Simulation summary

Within RPBE, a threefold-coordinated Si with two O and one Si neighbours and an unpaired dangling bond, near the SiO₂/Si(110) interface (1.4 Å into the amorphous SiO2 from interface 1, total charge 0, reaction: among the atoms of Si• + H2S, a step that breaks S-H and forms Si-H) (remark: one path at one site in one model; the reactants have a lower arrangement; not checked against measurements) is found to have a ΔEIS vs. DB⁰ + H₂S(g) of 1.54 eV.